DFT results

| Compound | Symmetry | Case | Functional | Mean atomic volume [A^3/atom] |
|---|---|---|---|---|
| CaNi₃ | R3̄m | - | SevenNet-0 (machine-learned potential) | 16.9 |
| Ga₄AlSb₅ | Imm2 | - | HSE | 29.0 |
| PdAuNiSn2 | P3m1 | -0.5% biaxial strain in the (10-10) plane | MACE-MPA-0 (machine-learned potential) | 18.8 |
| Sn₃Ge₃Se₂S₂Te₂ | Cm | - | PET-OMAD-S (machine-learned potential) | 24.8 |
| PtCu | Pm3̄m | - | r²SCAN | 13.4 |
| Nb₂Os₃Sn₂ | R3m | - | B3LYP+SOC | 18.3 |
| CsKH₂ | R3m | - | r²SCAN | 26.9 |
| Cu₂ZrP₂ | P3̄m1 | +4.5% uniaxial strain parallel to [0001] | PET-OMat-S (machine-learned potential) | 15.9 |